First-principles data

## NiI3 [R-3], two-dimensional (2D) nanosheet, layer count 1
LDA results
magnetic moment: 0.25 μ_B/atom

## CoFCl [P2_1/m], two-dimensional (2D) nanosheet, layer count 1
LDA results
magnetic moment: 1.00 μ_B/atom

## Li2NiO3 [C2/m], (010) face, 12.6 Å thin film
r²SCAN results
magnetic moment: 0.22 μ_B/atom

## YMnC2 [P63/mmc], (11-20) surface, 6.7 Å film
r²SCAN results
magnetic moment: 0.64 μ_B/atom

## RuCo4Al5 [P4/mmm], (101) surface, 11.2 Å film
GGA-PBEsol results
magnetic moment: 0.18 μ_B/atom

## FeSb2O6, (100)-cut slab, thickness ≈ 9 Å
r²SCAN results
magnetic moment: 0.47 μ_B/atom

## K2FeRuO6 [R3m]
rSCAN results
magnetic moment: 0.18 μ_B/atom

## Co2AuCuSn4 [P-3m1], (10-10) face, 3.5 Å thin film
HISS results
remark: doubtful
magnetic moment: 0.48 μ_B/atom

## Co6Cu [C2/m]
r²SCAN results
magnetic moment: 1.57 μ_B/atom

## γ-nickel
GGA-PBEsol results
magnetic moment: 0.59 μ_B/atom
observed: saturation moment per atom = 0.606 μB (at absolute zero)

## FePt2Mn [Cmmm]
LDA results
magnetic moment: 1.85 μ_B/atom

## HfMoO4 [I41/amd], (110) surface, 3.5 Å film
HSE results
magnetic moment: 0.33 μ_B/atom

## Mn2Co3Si [Cmmm], (010) face, 6.0 Å thin film
GGA-PBEsol results
magnetic moment: 1.41 μ_B/atom

## Ca2NiWO6 [P21/c], (010) surface, 8.3 Å film
HSEsol results
magnetic moment: 0.20 μ_B/atom

## Fe2Co2Ge, (0001) film, about 12 Å thick (on the ordered crystal's own axes), with Mn for the outermost Fe
GAM results
magnetic moment: 1.77 μ_B/atom

## CoCu2Al3 [P3m1], (11-20) surface, 8.2 Å film
vdW-DF-cx results
magnetic moment: 0.11 μ_B/atom

## Fe2GeO5 [Cmcm], (010) face, 9.8 Å thin film
HSE12s results
magnetic moment: 1.25 μ_B/atom

## MoPO4F [C2/c]
WC results
magnetic moment: 0.29 μ_B/atom

## Mn2Fe3Pt2Ni3 [P4mm], (110) surface, 7.3 Å film
r2SCAN+rVV10 results
remark: not the ground state
magnetic moment: 2.07 μ_B/atom

## MgY2CoO6 [R-3], (11-20) face, 10.8 Å thin film
r2SCAN+rVV10 results
magnetic moment: 0.20 μ_B/atom

## Ti2NiAl3 [P63/mmc]
MS1 results
remark: doubtful
magnetic moment: 0.40 μ_B/atom

## monoclinic wolframite-type cupric tungstate, (001) face, 5.0 Å thin film
HSE results
remark: not the ground state
magnetic moment: 0.17 μ_B/atom

## Co3Cu [R-3m], (11-20) surface, 3.7 Å film
r2SCAN+rVV10 results
magnetic moment: 1.47 μ_B/atom

## TiCr2, (10-10)-cut slab, ≈8 Å thick, Cr → Mn substitution at the outermost Cr sites
r²SCAN results
remark: doubtful
magnetic moment: 0.27 μ_B/atom